DFT results

[r2SCAN meta-GGA] CaCdBe(SO₄)F₄(310) surface [I4̄m2]: specific surface energy = 0.50 J/m2
[r2SCAN meta-GGA] ScNi₃Cu₂(131) surface [Cmmm], non-spin-polarized: work function = 4.39 eV
[r2SCAN meta-GGA] Ir₂₈Zn₂₈B [C2/m]: ΔE_f = -0.22 eV per atom
[r2SCAN meta-GGA] Ac₃Ru₄Ge₁₃(210) surface [Pm3̄n]: specific surface energy = 0.89 J/m2